With r2SCAN meta-GGA, we obtain for the (201) surface of PbGe12Si11O48 (space group C2) (remark: perhaps lowered by a distortion) a surface formation energy of 1.43 J m⁻². With r2SCAN meta-GGA, we obtain for Ge1 O6 Si2 (space group C2/c) a volume of 14.0 Å³/atom. Calculations on PbMn3InAl7Te16 (space group P1) with HSE06 hybrid DFT yield a magnetic moment per atom of 0.00 Bohr magnetons per atom. With r2SCAN meta-GGA, we obtain for O4 Ti1 W1 (space group P21/c) a K_0 of 254 GPa. Calculations on the (0001) surface of VRe3C2 (space group P63/mmc) with DFT (PBEsol) yield a surface formation energy of 3.60 J m⁻². Calculations on YPd4Cu6Au2 (space group Immm) with r2SCAN meta-GGA yield a formation enthalpy of -0.33 eV per atom. Calculations on silver fluoborate (space group I-4) with r2SCAN meta-GGA yield a formation enthalpy of -2.49 eV per atom. With r2SCAN meta-GGA, we obtain for the (10-12) face of Mo2 N3 (space group P63/mcm) a surface formation energy of 1.77 J m⁻². Calculations on beryllium molybdate (space group Pm-3n) with G0W0 with the Bethe-Salpeter equation (from r2SCAN) yield a theoretical G0W0+BSE optical gap of 4.40 eV, a lowest zero-momentum exciton energy E_X (G0W0/BSE) of 4.40 eV and a theoretical excitonic binding energy entering the optical bandgap of 2.83 eV. Calculations on Na2Hg3In (space group P-6m2) with r2SCAN+rVV10 yield a shear elastic modulus of 17 GPa and a Young's modulus E of 44 GPa. With r2SCAN meta-GGA, we obtain for the (310) face of Al4 La3 O12 Sr1 (space group Im-3m) a surface formation energy of 1.39 J m⁻². Calculations on Bi1 O4 Ti2 (space group Cc) with r2SCAN meta-GGA yield a volume of 15.5 Å³/atom. Calculations on La2 O5 Sc2 (space group Imma) with r2SCAN meta-GGA yield an area-weighted mean surface energy from the Wulff construction of 1.08 J m⁻², an energy of formation of a 5 nm nanocrystal of -3.340 eV per atom and a Wulff shape sphericity Ψ of 0.94. Calculations on Ni1 O2 Sr1 (space group Pnma) (without spin polarization) with r2SCAN meta-GGA yield a density of 5.02 g cm⁻³ and a cohesion energy of 5.12 eV per atom. With r2SCAN meta-GGA, we obtain for La2Ti3O9 (space group I4/mcm) a formation enthalpy of -3.57 eV per atom. With r2SCAN meta-GGA, we obtain for Li4 Mg5 O12 Ta2 (space group C2) a formation enthalpy of -2.86 eV per atom. Calculations on Ag15 Ir15 Pd2 S32 (space group P2) with r2SCANh yield a theoretical energy gap of 1.15 eV. Calculations on Fe3 La1 Pt2 (space group P6/mmm) with r2SCAN meta-GGA yield a shear elastic modulus of 49 GPa and a Young's modulus E of 130 GPa. Calculations on the point defect Be_B in B1 Cs1 K1 Na1 P2 (space group P4/nmm) with the study of a defect (r2SCAN, against HSE06's band edges, with one trapped carrier's self-interaction removed) yield a defect formation energy E_f (E_F at midgap, most favorable chemical potentials) of 0.49 eV. With a calculation of effective masses (r2SCAN on HSE06's structure, without spin-orbit coupling), we obtain for wurtzite beryllium selenide a mean hole effective mass m_h* of 0.81 m0, a smallest principal effective mass of holes of 0.71 m0, an effective hole mass m_h* along the direction of largest mass of 1.14 m0, a hole density-of-states effective mass of 1.31 m0, a separation ΔE between the top valence band and the next lower band at the hole band edge of 0.00 eV and a minimum VB1–VB2 splitting over states near the VBM of 0.00 eV. With r2SCAN meta-GGA, we obtain for K2MoO3(SO4) (space group Cc) a K_0 of 24 GPa. With r2SCAN meta-GGA, we obtain for LaPrSn6 (space group P4/mmm) a shear elastic modulus of 25 GPa and a Young's modulus E of 66 GPa. With r2SCANh, we obtain for RuCd2H6 (space group R-3) a theoretical minimum direct band gap of 4.10 eV, a theoretical energy gap including spin-orbit interaction of 3.85 eV, a density of 6.65 g cm⁻³ and a formation energy with respect to competing phases of -56 meV atom⁻¹. With r2SCAN+rVV10, we obtain for Na4Si3B3O12I (space group P-43n) a shear elastic modulus of 52 GPa and a Young's modulus E of 133 GPa. Calculations on In25 Se24 (space group C2/m) with r2SCAN+rVV10 yield an elongation of the equilibrium morphology of 1.01, a flatness of the Wulff polyhedron of 3.74, a largest {hkl} Wulff area fraction of 66 %, an area-weighted mean surface energy from the Wulff construction of 0.25 J m⁻², an energy of formation of a 5 nm nanocrystal of -0.523 eV per atom and a Wulff shape sphericity Ψ of 0.68. Calculations on Mg3 Se2 Te1 (space group Cmcm) with HSE06 hybrid DFT yield a theoretical energy gap of 2.66 eV. With r2SCAN meta-GGA, we obtain for Al1 Mn2 Ta1 (space group Fm-3m) a density of 9.10 g cm⁻³, a formation energy with respect to competing phases of 24 meV atom⁻¹, a cohesion energy of 4.72 eV per atom and a density of states at the Fermi level of 0.55 per eV per atom. With r2SCAN meta-GGA, we obtain for Cs1 Pd4 Se1 Te1 (space group Amm2) a shear elastic modulus of 18 GPa and a Young's modulus E of 47 GPa. Calculations on interstitial H in BaSi3O7 (space group P21/c) with r2SCAN, against HSE06's band edges yield a donor energy level below the bottom of the conduction band of 2.13 eV, an energy separation between the deepest defect level and the nearest band edge of 2.13 eV, an acceptor ionization energy ΔE_A from the valence band edge of 4.57 eV and a formation energy of interstitial H⁺ with the Fermi level at the valence band maximum (H2 gas reference) of -2.60 eV. With r2SCAN+rVV10, we obtain for Ce1 Cl1 Te1 (space group Pnma) a shear elastic modulus of 31 GPa and a Young's modulus E of 81 GPa. With r2SCAN meta-GGA, we obtain for the (100) surface of La2O3 (space group Pbcn) (remark: on (100), next to La and O) a H2 dissociation barrier starting from the gas-phase molecule at the r2SCAN level of 0.13 eV, a r2SCAN activation energy for dissociation of adsorbed H2 of 0.27 eV, an E_TS for H2 dissociation in r2SCAN of 0.13 eV and a r2SCAN dissociative adsorption energy of H2 (adjacent fragments) of -0.23 eV. With HSEsol, we obtain for Cd8 Hg4 Mg3 S16 Sn1 (space group P-4m2) a formation enthalpy of -0.73 eV per atom.